DFT results

Compound; Case; Functional; Remark; Reaction energy ΔE_r (E_FS − E_IS) [eV]
intact Ga–O bond close to the SiO2/polar-face GaN interface; 0.0 Å into the GaN from interface 1, the Ga face, (0001), of GaN against SiO2, total charge 0, reaction: among the atoms of Ga-O + HF, a step that breaks Ga-O, Ga-F and O-H and forms Ga-F, Ga-O and O-H; HISS; "one path at one site in one model; not checked against measurements"; -0.69